Calculated properties

* orthorhombic Mg3Cd2BeZn2S8 in Cmm2, orthorhombic: PBE hole mass (harmonic mean over directions) 0.596 m_e
* orthorhombic PAsO4 in Pnma, orthorhombic: rev-vdW-DF2 hole mass (harmonic mean over directions) 4.135 m_e
* SnGeS2 in Pmc21: r2SCAN hole mass (harmonic mean over directions) 0.603 m_e
* trigonal Ga4TeSSe2 in P3m1, trigonal: LDA (VWN) hole mass (harmonic mean over directions) 0.248 m_e
* monoclinic Ca2CdC3N6 in C2/m, monoclinic: r2SCAN hole mass (harmonic mean over directions) 1.113 m_e
* monoclinic Sc5InN6 in C2/m, monoclinic: PBE hole mass (harmonic mean over directions) 0.459 m_e, shear modulus (Hill average) 134.6 GPa, Young's modulus (Hill average) 327.1 GPa
* monoclinic Sn2GeSiO8 in C2, monoclinic: r2SCAN (remark: doubtful) hole mass (harmonic mean over directions) 5.997 m_e
* Si3Sn2C in P321: r2SCAN hole mass (harmonic mean over directions) 0.372 m_e, highest zone-centre vibration of the computed cell 748.1 cm⁻¹, energy of mixing from SiSn and SiC in the P-6m2 structure 127.2 meV/atom
* triclinic LaYTa2O8 in P1, triclinic: PBEsol hole mass (harmonic mean over directions) 2.058 m_e
* tetragonal MoWS6 in P4cc, tetragonal: r²SCAN+D3(BJ) (remark: doubtful) hole mass (harmonic mean over directions) 1.410 m_e
* orthorhombic Cs3Rb2Ca2As3 in Imm2, orthorhombic: r2SCAN hole mass (harmonic mean over directions) 0.829 m_e, shear modulus (Hill average) 11.68 GPa, Young's modulus (Hill average) 29.38 GPa, highest zone-centre vibration of the computed cell 187.7 cm⁻¹, Poisson's ratio (Hill average) 0.258, longitudinal speed of sound in a polycrystal 3.068 km/s
* monoclinic HfZr2TiSO7 in C2, monoclinic: r2SCAN (remark: doubtful) hole mass (harmonic mean over directions) 1.366 m_e
* MoSSe in Imm2: SCAN hole mass (harmonic mean over directions) 0.789 m_e
* monoclinic Mg2Zn2STe3 in Cm, monoclinic: PBEsol hole mass (harmonic mean over directions) 0.292 m_e, shear modulus (Hill average) 17.71 GPa, Young's modulus (Hill average) 47.16 GPa
* monoclinic Ag6NbVO8 in C2, monoclinic: PW91 hole mass (harmonic mean over directions) 1.484 m_e, energy of mixing from Ag3VO4 and Ag3NbO4 in the C2/c structure 0.512 meV/atom
* trigonal HfTiSi2C4 in P3m1, trigonal: PBE hole mass (harmonic mean over directions) 1.820 m_e